First-principles data

Compound & Case & Functional & Remark & Result \\
\hline
Mg-doped polar orthorhombic (Pca2_1) ZrO$_{2}$ with Mg on 3.12% of cation sites, compensating vacancies on 1.56% and uncompensated vacancies on 3.12% of the O sites & stress-free, one quasi-random Zr31MgO61 cell, single domain, axis 1 the long one and 3 along the polarization as counted from fluorite & r²SCAN+rVV10 & functionals disagree widely & piezoelectric tensor component e33 at fixed internal coordinates 0.61 C/m2; internal-relaxation part of the piezoelectric stress coefficient e33 -2.15 C/m2 \\
wz-GaN with a cation-site Fe concentration of 4.17% & stress-free, one quasi-random Ga46Fe2N48 cell, single domain & r²SCAN+rVV10 & - & piezoelectric tensor component e33 at fixed internal coordinates -0.90 C/m2; internal-relaxation part of the piezoelectric stress coefficient e33 1.68 C/m2; clamped-ion elastic constant C33 460 GPa \\
Mg-W co-doped wurtzite GaN with 12.5% Mg and 4.17% W on the cation sites & stress-free, one quasi-random Ga40Mg6W2N48 cell, single domain & r²SCAN+rVV10 & - & piezoelectric tensor component e33 at fixed internal coordinates -0.80 C/m2; internal-relaxation part of the piezoelectric stress coefficient e33 1.76 C/m2; clamped-ion elastic constant C33 428 GPa \\
Si-doped polar orthorhombic Hf$_{0.75}$Zr$_{0.25}$O$_{2}$ (Pca2₁) with Si on 6.25% of cation sites & stress-free, one quasi-random Hf23Zr7Si2O64 cell, single domain, axis 1 the long one and 3 along the polarization as counted from fluorite & r²SCAN+rVV10 & - & piezoelectric tensor component e33 at fixed internal coordinates 0.52 C/m2; internal-relaxation part of the piezoelectric stress coefficient e33 -2.62 C/m2; clamped-ion elastic constant C33 461 GPa \\